Simulation summary

formula & symmetry & system & functional & phonon-limited resistivity at 300 K [μΩ cm] \\
\hline
VPd$_2$Zn & No. 123 & on the lattice of VPd2Au & GGA-PBEsol & 21 \\
Ru2Rh & P63/mmc & - & GGA-PBEsol & 8 \\